CsGaSe₂ in C2/c; LDA; hole mass (harmonic mean over directions) 1.442 m_e